{"compound": "SrH2S2", "system": "sheet, double layer, interlayer rotation 180°, H–H eclipsed across the interface", "method": "rVV10", "CBM depth below vacuum [eV]": 2.0}